Computed values

We ran rev-vdW-DF2 on TiWTa4Al18 (Cmmm) (remark: doubtful: it includes the strain energy of another functional's geometry) and found that its TiTa2Al9–WTa2Al9 mixing energy (Fmmm endmembers as reference) is -6.470 meV per atom.
When the (11-20) surface of InAl3N4 (P3m1) (8.0 Å film) is calculated with DFT-PBE (remark: doubtful: it includes the strain energy of another functional's geometry), the surface energy per unit area is 1.63 J/m^2.
When a (111) slab of AuGa2 (Fm-3m) (slab thickness = 3.6 Å) is calculated with DFT-PBE, the surface energy per unit area is 0.52 J/m^2.
We ran TPSS on a neutral B(i) center in ZrSi2-type hafnium digermanide (30-atom supercell) and found that its density of electronic states g(E) within roughly 0.4 eV on either side of the Fermi level is 0.293 states/eV per atom.
When a (100) slab of Fe3Co2Pt (P2/m) (slab thickness = 6.3 Å) is calculated with DFT-PBE, the surface energy per unit area is 1.76 J/m^2.
We ran DFT-PBEsol on a (010) slab of SnGe3Se2Te2 (Cm) (slab thickness = 6.2 Å) and found that its surface energy per unit area is 0.42 J/m^2.
We ran rev-vdW-DF2 on a sheet of GeSb2Se2Te2 (R3m) (2 layers) and found that its nearest-neighbor distance averaged over all atoms is 2.878 angstrom, its thickness between the outermost atoms is 24.43 angstrom and its average interlayer distance d is 13.50 angstrom.
We ran DFT-PBEsol on a (001) slab of Ba2CuO3 (Immm) (slab thickness = 19.4 Å) (remark: doubtful) and found that its density of electronic states g(E) within roughly 0.2 eV on either side of the Fermi level is 0.112 states/eV per atom.
We ran DFT-PBE on HfZr2TiN4 (P4/mmm) and found that its volume is 11.5 Å³ per atom.
We ran DFT-PBEsol on ordered Ta0.25Nb0.75N (P-6m2) and found that its cell parameter a is 2.954 angstrom and its lattice parameter c is 11.05 angstrom.
When a neutral V(Al) center (site 2 of 3) in TiNbAl6 (Cmmm) (relative to the pure elements, supercell of 48 atoms) is calculated with PET-MAD-S 1.6 (machine-learned potential), the formation enthalpy is 2.36 eV.
When a (100) film of AgIn (about 12 Å thick ({101} on the underlying tetragonal axes)) is calculated with DFT-PBE, the electron work function is 4.10 eV.
We ran optB88-vdW on Ge substituting for Al (site 2 of 2) in D022 VAl3 (I4/mmm) (1 in 27) and found that its density of electronic states g(E) within roughly 0.4 eV on either side of the Fermi level is 0.272 states/eV per atom.
We ran SevenNet-l3i5 (machine-learned potential) on TaPbPCl (P3m1) (remark: doubtful: it includes the strain energy of another functional's geometry) and found that its formation energy is -0.57 eV per atom.
We ran revPBE+D3(BJ) on the (010) surface of Ag2Cu3Al5 (C2/m) (8.3 Å film) and found that its electron work function is 4.53 eV.
When a (110) slab of calcium dihydride (Fm-3m) (slab thickness = 22.8 Å) is calculated with DFT (LDA) (remark: doubtful: it includes the strain energy of another functional's geometry), the surface energy per unit area is 0.73 J/m^2.
We ran DFT-r2SCAN on Cd2SeTe (P3m1) and found that its calculated electronic band gap is 0.65 eV.
When an In(Cu) center in Sn3CuO4 (P4mm) (1/4 substitution) is calculated with DFT-r2SCAN (remark: doubtful: it includes the strain energy of another functional's geometry), the substitutional energy is -1.51 eV.
We ran DFT-PBEsol on a neutral Ga(Cu) center in Cu2AlGaO4 (P-3m1) (relative to the pure elements, supercell of 32 atoms) and found that its formation enthalpy is 0.28 eV.
We ran DFT (LDA) on gold and found that its density of electronic states g(E) within roughly 0.2 eV on either side of the Fermi level is 0.286 states/eV per atom and its mean Fermi speed is 13.29 10⁵ m/s.
We ran DFT-r2SCAN on N substituting for O (next to 2 Mg and 2 Zn) in MgZn3O4 (Pmm2) (25% N) (remark: doubtful) and found that its net magnetic moment of the simulation cell (spin only) is 1 μ_B and its largest atomic spin magnetic moment is 0.530 μ_B.
When a Ge(Al) center (site 7 of 8) in ordered AlSe0.625S0.375 (Pm) (1/16 substitution) is calculated with PBE+D3(BJ), the substitutional energy is 1.57 eV.
We ran r2SCAN+D3(BJ) on In2NAs (Pmc21) and found that its calculated electronic band gap is 0.00 eV.
We ran DFT (LDA) on Sn14GeC (F-43m) and found that its volume is 30.3 Å³ per atom.